Calculations on W (Im3̄m) (under uniaxial tension along [100], all other stress components relaxed) with DFT-r2SCAN yield an elastic strain energy per atom under a tensile strain of 15% of 314.2 meV per atom, an elastic strain energy per atom under a tensile strain of 17.5% of 387.2 meV per atom and an elastic strain energy per atom under a tensile strain of 20% of 455.9 meV per atom. Calculations on an ordered alloy formed by replacing 1 out of every 2 Ga atoms with Al in GaN (P6₃mc) (wurtzite phase, neutral P3m1 GaAlN₂ cell with complete (0001) layers of Al, sheared on the (101̄0) plane in the [1̄21̄0] direction, remaining stresses relaxed to zero) with DFT-r2SCAN yield an elastic strain energy per atom at a shear strain of 21% of 164.2 meV per atom, an elastic strain energy per atom at a shear strain of 24.5% of 213.0 meV per atom, an elastic strain energy per atom at a shear strain of 28% of 262.6 meV per atom and an elastic strain energy per atom at a shear strain of 31.5% of 310.1 meV per atom. Calculations on MoSi2 (I4/mmm) (C11b structure, in tension along [001], other stresses relaxed) with DFT-r2SCAN (remark: past the first instability in r2SCAN) yield an elastic strain energy per atom under a tensile strain of 10% of 155.2 meV per atom, an elastic strain energy per atom under a tensile strain of 12.5% of 223.0 meV per atom, an elastic strain energy per atom under a tensile strain of 15% of 295.6 meV per atom, an elastic strain energy per atom under a tensile strain of 17.5% of 370.5 meV per atom, an elastic strain energy per atom under a tensile strain of 20% of 445.4 meV per atom and an elastic strain energy per atom under a tensile strain of 22.5% of 518.3 meV per atom. With DFT-r2SCAN, we obtain for LiTaO₃ (R3c) (LiNbO₃-type, uniaxial compression along [101̄0], other stress components relaxed) an energy increase ΔE over the unstrained state at 0.8% compressive strain of 0.5 meV per atom, an energy increase ΔE over the unstrained state at 2% compressive strain of 3.2 meV per atom, an energy increase ΔE over the unstrained state at 4% compressive strain of 12.5 meV per atom, an energy increase ΔE over the unstrained state at 6% compressive strain of 28.6 meV per atom, an energy increase ΔE over the unstrained state at 8% compressive strain of 51.7 meV per atom and an energy increase ΔE over the unstrained state at 10% compressive strain of 82.4 meV per atom. Calculations on InP (F-43m) (in tension along [100], other stresses relaxed) with DFT-r2SCAN yield an elastic strain energy per atom under a tensile strain of 15% of 120.5 meV per atom, an elastic strain energy per atom under a tensile strain of 17.5% of 164.7 meV per atom, an elastic strain energy per atom under a tensile strain of 20% of 215.4 meV per atom, an elastic strain energy per atom under a tensile strain of 22.5% of 272.0 meV per atom, an elastic strain energy per atom under a tensile strain of 25% of 333.8 meV per atom and an elastic strain energy per atom under a tensile strain of 27.5% of 399.8 meV per atom. With DFT-r2SCAN, we obtain for an ordered alloy with Ga on 1 of 8 Al sites in AlN (P63mc) (wurtzite structure, neutral Al7GaN8 cell of symmetry P3m1, in shear on (10-10) along [-12-10], other stresses relaxed) an elastic strain energy per atom at a shear strain of 1.4% of 0.9 meV per atom, an elastic strain energy per atom at a shear strain of 3.5% of 5.3 meV per atom, an elastic strain energy per atom at a shear strain of 7% of 21.0 meV per atom, an elastic strain energy per atom at a shear strain of 10.5% of 46.2 meV per atom, an elastic strain energy per atom at a shear strain of 14% of 79.7 meV per atom and an elastic strain energy per atom at a shear strain of 17.5% of 119.8 meV per atom. Calculations on Si₃N₄ (P6₃/m) (β-Si₃N₄ type, strained along the (101̄0) normal, no transverse cell relaxation) with DFT-r2SCAN yield an elastic strain energy per atom under a tensile strain of 1.2% of 2.0 meV per atom, an elastic strain energy per atom under a tensile strain of 3% of 12.6 meV per atom, an elastic strain energy per atom under a tensile strain of 6% of 49.3 meV per atom, an elastic strain energy per atom under a tensile strain of 9% of 108.3 meV per atom, an elastic strain energy per atom under a tensile strain of 12% of 186.8 meV per atom and an elastic strain energy per atom under a tensile strain of 15% of 281.6 meV per atom. With DFT-r2SCAN, we obtain for RuAl (Pm3̄m) (under uniaxial tension along [211], all other stress components relaxed) (remark: run without spin, though a magnetic state lies lower at the highest stress; past the first instability in r2SCAN) an elastic strain energy per atom under a tensile strain of 15% of 190.6 meV per atom, an elastic strain energy per atom under a tensile strain of 17.5% of 241.4 meV per atom, an elastic strain energy per atom under a tensile strain of 20% of 293.2 meV per atom, an elastic strain energy per atom under a tensile strain of 22.5% of 344.6 meV per atom, an elastic strain energy per atom under a tensile strain of 25% of 394.8 meV per atom and an elastic strain energy per atom under a tensile strain of 27.5% of 443.3 meV per atom.